DFT results

Task: estimate the PET-MAD-S 1.6+D3(BJ) (machine-learned potential) result for Fr2I4Sn (I4/mmm).
Answer: lowest optical phonon at the zone centre (negative if imaginary) 24.71 cm⁻¹